First-principles data

Al<sub>3</sub>MgO (P3m1, trigonal) by r2SCAN meta-GGA => cell volume per atom 13.5 Å^3/atom
Pt<sub>5</sub>Fe<sub>2</sub>Hf (I4/mmm, tetragonal) by r2SCAN meta-GGA => cell volume per atom 15.1 Å^3/atom